The (110) surface plane of FePt2Zn (P4/mmm) (7.8 Å thin film) was studied in SevenNet-0 (machine-learned potential), where its surface formation energy equals 1.0 J/m².
Within HSE03, the (100) surface plane of YNiGe2 (Cmcm) (6.1 Å thin film) (remark: doubtful: it includes the strain energy of another functional's geometry) is found to have a surface formation energy of 1.4 J/m².
The (0001) surface plane of PtCu3 (P6_3/mmc) (6.3 Å thin film) was studied in BLYP (remark: doubtful: it includes the strain energy of another functional's geometry), where its surface formation energy equals 1.0 J/m².
The (001) surface plane of Ta2RuPt (C2/m) (4.8 Å thin film) was studied in AM05 (remark: doubtful: it includes the strain energy of another functional's geometry), where its surface formation energy equals 2.4 J/m².
The (010) surface plane of NiCu2Sn4 (C2/m) (6.2 Å thin film) was studied in r²SCAN, where its surface formation energy equals 0.9 J/m².
Within LDA, the (10-10) surface of AgAlSe2 (R-3m) (5.4 Å film) (remark: doubtful: it includes the strain energy of another functional's geometry) is found to have a surface formation energy of 0.8 J/m².
The (001) surface plane of PdSbF6 (Fm-3m) (4.2 Å thin film) was studied in r2SCAN+SOC, where its surface formation energy equals 0.1 J/m².
The (311) surface of CaTl3 (Pm-3m) (7.2 Å film) was studied in PET-OMat-S (machine-learned potential), where its surface formation energy equals 0.5 J/m².
The (100) surface of Cs2SnCl2At2 (I4/mmm) (8.3 Å film) was studied in GGA-PBEsol, where its surface formation energy equals 0.2 J/m².
Within LDA, the (10-10) surface plane of V2Mo3Cr4 (P-3m1) (14.5 Å thin film) (remark: doubtful: it includes the strain energy of another functional's geometry) is found to have a surface formation energy of 3.6 J/m².
The (110) surface plane of HfFe2Ge (Fm-3m) (4.2 Å thin film) was studied in GGA-PBEsol, where its surface formation energy equals 2.0 J/m².
The (100) surface plane of AuAsTe (C2/m) (17.7 Å thin film) was studied in GGA-PBEsol, where its surface formation energy equals 0.3 J/m².
The (010) surface plane of Mg6Pd5Sn (Immm) (10.0 Å thin film) was studied in optPBE-vdW (remark: doubtful: it includes the strain energy of another functional's geometry), where its surface formation energy equals 1.1 J/m².
The (101) surface plane of Ti2TaNi2Al5 (P4/mbm) (7.1 Å thin film) was studied in HSE06 (remark: doubtful: it includes the strain energy of another functional's geometry), where its surface formation energy equals 2.3 J/m².
The (100) surface plane of Ti3In (Pmmn) (11.8 Å thin film) was studied in HSE06 (remark: doubtful: it includes the strain energy of another functional's geometry), where its surface formation energy equals 1.9 J/m².
Within r2SCAN+rVV10, the (11-20) surface plane of Cr2RhN (R3m) (5.4 Å thin film) (remark: doubtful) is found to have a surface formation energy of 3.0 J/m².